DFT results

Calculations on hexagonal PtCeP (P6_3/mmc) with r²SCAN yield a G of 52 GPa and a tensile modulus of 136 GPa.

With r²SCAN, we obtain for Y2Pd2In (P4/mbm) a G of 36 GPa and a tensile modulus of 94 GPa.

Calculations on Na2ZrF6 (P-62m) with r²SCAN yield a G of 32.6 GPa and a tensile modulus of 85 GPa.

Calculations on rhombohedral BiGa3Ni2 (R-3m) with r²SCAN yield a G of 21 GPa and a tensile modulus of 54 GPa.